Calculated properties

ordered KBr0.5Cl2.5 (space group P2_1/m) | r²SCAN+rVV10 | net magnetic moment μ: 0.00 μB per atom
KNaPb2O3 (space group P222_1) | r²SCAN | density ρ: 6.45 g/cc | cohesive energy: 3.69 eV/atom